compound  space group  system  functional  remark  result
W interstitial in a-Si3N4  -  charge +1, Fermi level at mid-gap, mean over cells' lowest sites  PBEsol on r²SCAN geometries  not checked against measurements; a learned potential made the glass; the guest binds to a flaw of the glass in some cells; the glass settled further in some cells  incorporation energy with respect to bulk W 3.28 eV; solution energy relative to a free W atom -5.86 eV
NiSi2  Fm-3m  interstitial Ti  RPBE on r²SCAN geometries  not checked against measurements  E_sol(Ti) vs. bulk Ti -0.54 eV
Ta2N  P-31m  V_N–C complex, the lowest of the inequivalent N sites, C next to 6 Ta, including the vacancy's formation, C taken from diamond, removed N referred to the pure element  PBEsol on rescaled r²SCAN geometries  not checked against measurements  energy of solution ΔE_sol (ZPE not included) 1.01 eV
Mo2C  Pbcn  Ga at an interstitial site (Ga_i)  r²SCAN  not checked against measurements  E_sol(Ga) vs. bulk Ga 4.54 eV